Simulation summary

Task: estimate the r²SCAN+rVV10 + transition-state theory with a kT/h prefactor result for a C3≡Si• dangling bond near the SiO2/4H-SiC polar-face interfaces, model 2 (0.7 Å into the 4H-SiC from interface 1, the Si face, (0001), of 4H-SiC against SiO2, total charge 0, reaction: Si• + H2 → Si-H + H) (remark: one path at one site in one model; the same calculation in HSE06 missed its lab check).
Answer: base-10 logarithm of the zero-point-corrected forward rate in s⁻¹ at 125 °C 7.6 and base-10 logarithm of the zero-point-corrected forward rate in s⁻¹ at 400 °C 10.0

Task: estimate the HSE06 + transition-state theory with a kT/h prefactor result for V_O defect in the interface region of a-Al2O3 on a-InGa3Zn2O8 (1.2 Å into the amorphous Al2O3 from interface 1, total charge +1, reaction: H in the O vacancy → the vacancy + H on a nearby anion) (remark: one path at one site in one model; not checked against measurements).
Answer: base-10 logarithm of the zero-point-corrected forward rate in s⁻¹ at 125 °C -3.1, base-10 logarithm of the zero-point-corrected forward rate in s⁻¹ at 400 °C 3.7, zero-point-corrected log10 of the reverse reaction rate in s⁻¹ at 125 °C 0.4 and zero-point-corrected log10 of the reverse reaction rate in s⁻¹ at 400 °C 5.8

Task: estimate the r²SCAN + transition-state theory with a kT/h prefactor result for an N vacancy near the interface of Si2N2O on Si(001) (0.2 Å into the Si from interface 1, total charge +2, reaction: H in the N vacancy → the vacancy + H on a nearby anion) (remark: one path at one site in one model; not checked against measurements).
Answer: base-10 logarithm of the zero-point-corrected forward rate in s⁻¹ at 125 °C -13.3, base-10 logarithm of the zero-point-corrected forward rate in s⁻¹ at 400 °C -2.4, zero-point-corrected log10 of the reverse reaction rate in s⁻¹ at 125 °C -6.2 and zero-point-corrected log10 of the reverse reaction rate in s⁻¹ at 400 °C 1.8

Task: estimate the HSE06 + transition-state theory with a kT/h prefactor result for a regular In-O bond near the boundary between an amorphous SiO2 layer and its amorphous InGaZnO4 underlayer (model 2) (0.4 Å into the amorphous SiO2 from interface 1, total charge 0, reaction: among the atoms of In-O + H2, a step that breaks H-H and forms In-H and O-H) (remark: one path at one site in one model; a more direct path may be much lower; not checked against measurements).
Answer: base-10 logarithm of the zero-point-corrected forward rate in s⁻¹ at 125 °C -6.9, base-10 logarithm of the zero-point-corrected forward rate in s⁻¹ at 400 °C 1.4, zero-point-corrected log10 of the reverse reaction rate in s⁻¹ at 125 °C 10.6 and zero-point-corrected log10 of the reverse reaction rate in s⁻¹ at 400 °C 11.8

Q: What does HSE06 + transition-state theory with a kT/h prefactor give for V_O defect in the interface region of a-HfO2 on a-In3GaZn2O8 (0.0 Å into the amorphous HfO2 from interface 2, total charge +2, reaction: H in the O vacancy + H on a nearby anion → the vacancy + H2) (remark: one path at one site in one model; the reactants have a lower arrangement; not checked against measurements)?
A: The base-10 logarithm of the zero-point-corrected forward rate in s⁻¹ at 125 °C is 9.7 and the base-10 logarithm of the zero-point-corrected forward rate in s⁻¹ at 400 °C is 11.2.

Q: What does r²SCAN + transition-state theory with a kT/h prefactor give for an N DB with two Si back bonds near the Si3N4/GaN interfaces on the polar faces (1.8 Å into the amorphous Si3N4 from interface 2, the N face, (000-1), of GaN against Si3N4, total charge 0, reaction: N-H → bare N + H on a nearby anion) (remark: one path at one site in one model; not checked against measurements)?
A: The base-10 logarithm of the zero-point-corrected forward rate in s⁻¹ at 125 °C is -0.3, the base-10 logarithm of the zero-point-corrected forward rate in s⁻¹ at 400 °C is 5.4, the zero-point-corrected log10 of the reverse reaction rate in s⁻¹ at 125 °C is 1.0 and the zero-point-corrected log10 of the reverse reaction rate in s⁻¹ at 400 °C is 6.1.

Q: What does HSE06 + transition-state theory with a kT/h prefactor give for V_O defect in the interface region of a-HfO2 on a-InGa3Zn2O8 (2.6 Å into the amorphous InGa3Zn2O8 from interface 2, total charge +1, reaction: H in the O vacancy → the vacancy + H on a nearby anion) (remark: one path at one site in one model; not checked against measurements)?
A: The base-10 logarithm of the zero-point-corrected forward rate in s⁻¹ at 125 °C is -5.3 and the base-10 logarithm of the zero-point-corrected forward rate in s⁻¹ at 400 °C is 2.4.

Q: What does r²SCAN + transition-state theory with a kT/h prefactor give for a Si dangling bond (backed by three Si, a model of the Pb1 centre) near the interface of Si(001) surface covered with SiO2 (0.6 Å into the Si from interface 2, total charge 0, reaction: Si-H → bare Si + H in a nearby bond) (remark: one path at one site in one model; the same calculation in HSE06 missed its lab check)?
A: The base-10 logarithm of the zero-point-corrected forward rate in s⁻¹ at 125 °C is -18.3, the base-10 logarithm of the zero-point-corrected forward rate in s⁻¹ at 400 °C is -5.3, the zero-point-corrected log10 of the reverse reaction rate in s⁻¹ at 125 °C is 5.5 and the zero-point-corrected log10 of the reverse reaction rate in s⁻¹ at 400 °C is 8.7.

Task: estimate the RPBE + transition-state theory with a kT/h prefactor result for a Ge DB backed by three Ge atoms near the Ge(001)/GeO2 interface (0.9 Å into the Ge from interface 1, total charge 0, reaction: Ge• + HF → Ge-F + H) (remark: one path at one site in one model; a route with other bond changes is lower; may include a change elsewhere in the stack; not checked against measurements).
Answer: base-10 logarithm of the zero-point-corrected forward rate in s⁻¹ at 125 °C -9.3 and base-10 logarithm of the zero-point-corrected forward rate in s⁻¹ at 400 °C 0.0

Q: What does r²SCAN + transition-state theory with a kT/h prefactor give for V_O defect in the interface region of a-HfO2 on a-InGaZnO4 (6.7 Å into the amorphous InGaZnO4 from interface 2, total charge +1, reaction: H in the O vacancy → the vacancy + H on a nearby anion) (remark: one path at one site in one model; not checked against measurements)?
A: The base-10 logarithm of the zero-point-corrected forward rate in s⁻¹ at 125 °C is -5.0, the base-10 logarithm of the zero-point-corrected forward rate in s⁻¹ at 400 °C is 2.6, the zero-point-corrected log10 of the reverse reaction rate in s⁻¹ at 125 °C is 4.6 and the zero-point-corrected log10 of the reverse reaction rate in s⁻¹ at 400 °C is 8.2.

Q: What does HSE06 + transition-state theory with a kT/h prefactor give for a Ge dangling bond bonded to two Si atoms and one Ge atom near the interface between SiO2 and fully relaxed Si0.25Ge0.75(001) (1.4 Å into the Si0.25Ge0.75 from interface 1, total charge 0, reaction: Ge• + HF → Ge-F + H) (remark: one path at one site in one model; the released atom ends up bonded, not free; not checked against measurements)?
A: The base-10 logarithm of the zero-point-corrected forward rate in s⁻¹ at 125 °C is -6.4, the base-10 logarithm of the zero-point-corrected forward rate in s⁻¹ at 400 °C is 1.7, the zero-point-corrected log10 of the reverse reaction rate in s⁻¹ at 125 °C is -2.0 and the zero-point-corrected log10 of the reverse reaction rate in s⁻¹ at 400 °C is 4.3.

Q: What does HSE06 + transition-state theory with a kT/h prefactor give for Ge dangling-bond defect of the Ge_2O≡Ge type near the interface of SiO2 on Ge(001) (0.6 Å into the Ge from interface 1, total charge 0, reaction: Ge-H → bare Ge + H in a nearby bond) (remark: one path at one site in one model; not checked against measurements)?
A: The base-10 logarithm of the zero-point-corrected forward rate in s⁻¹ at 125 °C is -10.8, the base-10 logarithm of the zero-point-corrected forward rate in s⁻¹ at 400 °C is -0.9, the zero-point-corrected log10 of the reverse reaction rate in s⁻¹ at 125 °C is 5.5 and the zero-point-corrected log10 of the reverse reaction rate in s⁻¹ at 400 °C is 8.8.

Task: estimate the r²SCAN + transition-state theory with a kT/h prefactor result for Si dangling bond (Ge, O, Si back bonds) near the interface in HfO2/SiO2/Si0.75Ge0.25(001) strained to match Si (0.6 Å into the Si0.75Ge0.25 from interface 1, the upper (001) face of Si0.75Ge0.25 against SiO2, total charge +1, reaction: Si-H + H in a bond of the channel → bare Si + H2) (remark: one path at one site in one model; the same calculation in HSE06 missed its lab check).
Answer: base-10 logarithm of the zero-point-corrected forward rate in s⁻¹ at 125 °C 3.7, base-10 logarithm of the zero-point-corrected forward rate in s⁻¹ at 400 °C 7.7, zero-point-corrected log10 of the reverse reaction rate in s⁻¹ at 125 °C 3.5 and zero-point-corrected log10 of the reverse reaction rate in s⁻¹ at 400 °C 7.6

Task: estimate the HISS + transition-state theory with a kT/h prefactor result for a Si DB backed by three Si atoms near the Si(001)/HfO2 interface (0.7 Å into the Si from interface 2, the lower (001) face of Si against HfO2, total charge +1, reaction: Si-H + H in a bond of the channel → bare Si + H2) (remark: one path at one site in one model; the same calculation in HSE06 missed its lab check).
Answer: base-10 logarithm of the zero-point-corrected forward rate in s⁻¹ at 125 °C 0.5, base-10 logarithm of the zero-point-corrected forward rate in s⁻¹ at 400 °C 5.8, zero-point-corrected log10 of the reverse reaction rate in s⁻¹ at 125 °C 7.1 and zero-point-corrected log10 of the reverse reaction rate in s⁻¹ at 400 °C 9.7

Q: What does HISS + transition-state theory with a kT/h prefactor give for near-interface O vacancy in Al2O3/Si(001) (0.2 Å into the amorphous Al2O3 from interface 1, the upper (001) face of Si against Al2O3, total charge +1, reaction: H in the O vacancy → the vacancy + H on a nearby anion) (remark: one path at one site in one model; more than one step, with one saddle converged; not checked against measurements)?
A: The base-10 logarithm of the zero-point-corrected forward rate in s⁻¹ at 125 °C is -13.8, the base-10 logarithm of the zero-point-corrected forward rate in s⁻¹ at 400 °C is -2.7, the zero-point-corrected log10 of the reverse reaction rate in s⁻¹ at 125 °C is -12.1 and the zero-point-corrected log10 of the reverse reaction rate in s⁻¹ at 400 °C is -1.7.

Task: estimate the HISS + transition-state theory with a kT/h prefactor result for V_O defect in the interface region of a-HfO2 on a-Al2O3 (5.5 Å into the amorphous HfO2 from interface 1, total charge +2, reaction: H in the O vacancy + H on a nearby anion → the vacancy + H2) (remark: one path at one site in one model; the reactants have a lower arrangement; not checked against measurements).
Answer: base-10 logarithm of the zero-point-corrected forward rate in s⁻¹ at 125 °C 9.9 and base-10 logarithm of the zero-point-corrected forward rate in s⁻¹ at 400 °C 11.4

Task: estimate the r²SCAN + transition-state theory with a kT/h prefactor result for regular silicon-oxygen bond near the interface of amorphous HfO2 on amorphous SiO2 (1.3 Å into the amorphous SiO2 from interface 1, total charge 0, reaction: Si-O + a free H atom → Si• + H-O) (remark: one path at one site in one model; the bonds that change differ from those named; the path may cross electronic states; an end point may not be fully relaxed; more than one step, with one saddle converged; not checked against measurements).
Answer: base-10 logarithm of the zero-point-corrected forward rate in s⁻¹ at 125 °C -12.4 and base-10 logarithm of the zero-point-corrected forward rate in s⁻¹ at 400 °C -1.8

Task: estimate the HSE06 + transition-state theory with a kT/h prefactor result for a near-interface Si dangling bond with one O and two Si back-bonds at SiO2-covered Si0.75Ge0.25(001) strained to Si (0.7 Å into the Si0.75Ge0.25 from interface 2, total charge 0, reaction: Si• + H2 → Si-H + H) (remark: one path at one site in one model; the released atom ends up bonded, not free; this method missed its lab check).
Answer: base-10 logarithm of the zero-point-corrected forward rate in s⁻¹ at 125 °C 8.6, base-10 logarithm of the zero-point-corrected forward rate in s⁻¹ at 400 °C 10.6, zero-point-corrected log10 of the reverse reaction rate in s⁻¹ at 125 °C 8.6 and zero-point-corrected log10 of the reverse reaction rate in s⁻¹ at 400 °C 10.6

Task: estimate the HSE06 + transition-state theory with a kT/h prefactor result for regular zirconium-oxygen bond near the interface of amorphous ZrO2 on amorphous SiO2 (2.1 Å into the amorphous ZrO2 from interface 1, total charge 0, reaction: Zr-O + H2O → Zr-OH + H-O) (remark: one path at one site in one model; the bonds that change differ from those named; an end point may not be fully relaxed; may include a change elsewhere in the stack; more than one step, with one saddle converged; not checked against measurements).
Answer: base-10 logarithm of the zero-point-corrected forward rate in s⁻¹ at 125 °C -11.4 and base-10 logarithm of the zero-point-corrected forward rate in s⁻¹ at 400 °C -1.2

Task: estimate the r²SCAN + transition-state theory with a kT/h prefactor result for a regular O atom near the interface of amorphous Al2O3 on amorphous InGaZn4O7 (1.0 Å into the amorphous InGaZn4O7 from interface 1, total charge +1, reaction: among the atoms of O-H, a step that breaks Zn-O and O-H and forms In-O and O-H) (remark: one path at one site in one model; a more direct path may be much lower; not checked against measurements).
Answer: base-10 logarithm of the zero-point-corrected forward rate in s⁻¹ at 125 °C 6.2 and base-10 logarithm of the zero-point-corrected forward rate in s⁻¹ at 400 °C 9.2

Task: estimate the HSE06 + transition-state theory with a kT/h prefactor result for an O vacancy near the interface of amorphous HfO2 on amorphous InGaZn4O7 (0.2 Å into the amorphous HfO2 from interface 1, total charge 0, reaction: the O vacancy + H2 → 2 H on its cations) (remark: one path at one site in one model; more than one step, with one saddle converged; not checked against measurements).
Answer: base-10 logarithm of the zero-point-corrected forward rate in s⁻¹ at 125 °C 7.7, base-10 logarithm of the zero-point-corrected forward rate in s⁻¹ at 400 °C 10.1, zero-point-corrected log10 of the reverse reaction rate in s⁻¹ at 125 °C -12.7 and zero-point-corrected log10 of the reverse reaction rate in s⁻¹ at 400 °C -2.0

Q: What does HISS + transition-state theory with a kT/h prefactor give for a regular O atom near the interface of amorphous SiO2 on β-Ga2O3(-201) (3.1 Å into the amorphous SiO2 from interface 2, total charge +1, reaction: O-H → H on another O, sought towards the channel's middle) (remark: one path at one site in one model; not checked against measurements)?
A: The base-10 logarithm of the zero-point-corrected forward rate in s⁻¹ at 125 °C is 9.1, the base-10 logarithm of the zero-point-corrected forward rate in s⁻¹ at 400 °C is 10.9, the zero-point-corrected log10 of the reverse reaction rate in s⁻¹ at 125 °C is 0.5 and the zero-point-corrected log10 of the reverse reaction rate in s⁻¹ at 400 °C is 5.8.

Q: What does r²SCAN + transition-state theory with a kT/h prefactor give for V_O defect in the interface region of a-Al2O3 on a-SiO2 (0.9 Å into the amorphous SiO2 from interface 1, total charge 0, reaction: Si-Si + H2 → Si-H + H-Si) (remark: one path at one site in one model; not checked against measurements)?
A: The base-10 logarithm of the zero-point-corrected forward rate in s⁻¹ at 125 °C is -21.5, the base-10 logarithm of the zero-point-corrected forward rate in s⁻¹ at 400 °C is -7.2, the zero-point-corrected log10 of the reverse reaction rate in s⁻¹ at 125 °C is -8.3 and the zero-point-corrected log10 of the reverse reaction rate in s⁻¹ at 400 °C is 0.6.

Task: estimate the r²SCAN + transition-state theory with a kT/h prefactor result for a near-interface As dangling-bond trap with Al, Ga and In back bonds (one of each) for Al2O3 on As-terminated In0.5Ga0.5As(001) (1.1 Å into the In0.5Ga0.5As from interface 1, the upper As-terminated (001) face of In0.5Ga0.5As against Al2O3, total charge +1, reaction: As-H + H on an anion → bare As + H2) (remark: one path at one site in one model; the bonds that change differ from those named; not checked against measurements).
Answer: base-10 logarithm of the zero-point-corrected forward rate in s⁻¹ at 125 °C 2.8, base-10 logarithm of the zero-point-corrected forward rate in s⁻¹ at 400 °C 7.1, zero-point-corrected log10 of the reverse reaction rate in s⁻¹ at 125 °C 4.0 and zero-point-corrected log10 of the reverse reaction rate in s⁻¹ at 400 °C 7.9

Task: estimate the HSE06 + transition-state theory with a kT/h prefactor result for an O vacancy near the interface of amorphous Al2O3 on bixbyite In2O3(001) (2.5 Å into the bixbyite In2O3 from interface 2, total charge 0, reaction: the O vacancy + H2 → 2 H on its cations) (remark: one path at one site in one model; not checked against measurements).
Answer: base-10 logarithm of the zero-point-corrected forward rate in s⁻¹ at 125 °C 10.1, base-10 logarithm of the zero-point-corrected forward rate in s⁻¹ at 400 °C 11.5, zero-point-corrected log10 of the reverse reaction rate in s⁻¹ at 125 °C -3.6 and zero-point-corrected log10 of the reverse reaction rate in s⁻¹ at 400 °C 3.4

Task: estimate the HISS + transition-state theory with a kT/h prefactor result for an O vacancy near the interface of amorphous Al2O3 on amorphous In3GaZn2O8 (0.4 Å into the amorphous Al2O3 from interface 2, total charge +1, reaction: H in the O vacancy → the vacancy + H on a nearby anion) (remark: one path at one site in one model; not checked against measurements).
Answer: base-10 logarithm of the zero-point-corrected forward rate in s⁻¹ at 125 °C -8.6 and base-10 logarithm of the zero-point-corrected forward rate in s⁻¹ at 400 °C 0.4

Q: What does r²SCAN+rVV10 + transition-state theory with a kT/h prefactor give for a silicon dangling bond back-bonded to three nitrogen atoms near the interface of Si3N4 on polar Al0.25Ga0.75N faces (5.1 Å into the amorphous Si3N4 from interface 2, the N face, (000-1), of Al0.25Ga0.75N against Si3N4, total charge 0, reaction: Si-H + HF → Si-F + H2) (remark: one path at one site in one model; not checked against measurements)?
A: The base-10 logarithm of the zero-point-corrected forward rate in s⁻¹ at 125 °C is -6.7, the base-10 logarithm of the zero-point-corrected forward rate in s⁻¹ at 400 °C is 1.5, the zero-point-corrected log10 of the reverse reaction rate in s⁻¹ at 125 °C is 5.4 and the zero-point-corrected log10 of the reverse reaction rate in s⁻¹ at 400 °C is 8.7.

Q: What does r²SCAN+rVV10 + transition-state theory with a kT/h prefactor give for near-interface O vacancy in Si4O5N2/Si(001) (0.3 Å into the amorphous Si4O5N2 from interface 1, total charge 0, reaction: Si-Si + HF → Si-F + H-Si) (remark: one path at one site in one model; the reactants have a lower arrangement; not checked against measurements)?
A: The base-10 logarithm of the zero-point-corrected forward rate in s⁻¹ at 125 °C is 10.0 and the base-10 logarithm of the zero-point-corrected forward rate in s⁻¹ at 400 °C is 11.4.

Q: What does HISS + transition-state theory with a kT/h prefactor give for a missing O atom near the interface of noncrystalline Al2O3 with the β-Ga2O3(-201) surface (0.7 Å into the amorphous Al2O3 from interface 2, total charge 0, reaction: the O vacancy + H2 → 2 H on its cations) (remark: one path at one site in one model; not checked against measurements)?
A: The base-10 logarithm of the zero-point-corrected forward rate in s⁻¹ at 125 °C is 10.3, the base-10 logarithm of the zero-point-corrected forward rate in s⁻¹ at 400 °C is 11.6, the zero-point-corrected log10 of the reverse reaction rate in s⁻¹ at 125 °C is -14.4 and the zero-point-corrected log10 of the reverse reaction rate in s⁻¹ at 400 °C is -3.0.

Q: What does HSE06 + transition-state theory with a kT/h prefactor give for V_O defect in the interface region of a-Y2O3 on a-SiO2 (0.7 Å into the amorphous Y2O3 from interface 1, total charge +1, reaction: H in the O vacancy → the vacancy + H on a nearby anion) (remark: one path at one site in one model; not checked against measurements)?
A: The base-10 logarithm of the zero-point-corrected forward rate in s⁻¹ at 125 °C is -20.8 and the base-10 logarithm of the zero-point-corrected forward rate in s⁻¹ at 400 °C is -6.8.

Q: What does RPBE + transition-state theory with a kT/h prefactor give for an N dangling bond (backed by two Si) near the interface of SiO2 on Si3N4 (4.9 Å into the amorphous Si3N4 from interface 1, total charge 0, reaction: N-H → bare N + H on a nearby anion) (remark: one path at one site in one model; not checked against measurements)?
A: The base-10 logarithm of the zero-point-corrected forward rate in s⁻¹ at 125 °C is -10.1, the base-10 logarithm of the zero-point-corrected forward rate in s⁻¹ at 400 °C is -0.5, the zero-point-corrected log10 of the reverse reaction rate in s⁻¹ at 125 °C is 10.7 and the zero-point-corrected log10 of the reverse reaction rate in s⁻¹ at 400 °C is 11.8.

Q: What does r²SCAN + transition-state theory with a kT/h prefactor give for V_O defect in the interface region of a-Al2O3 on a-InGaZnO4 (1.2 Å into the amorphous Al2O3 from interface 1, total charge +2, reaction: H in the O vacancy + H on a nearby anion → the vacancy + H2) (remark: one path at one site in one model; may include a change elsewhere in the stack; not checked against measurements)?
A: The base-10 logarithm of the zero-point-corrected forward rate in s⁻¹ at 125 °C is 0.4 and the base-10 logarithm of the zero-point-corrected forward rate in s⁻¹ at 400 °C is 5.7.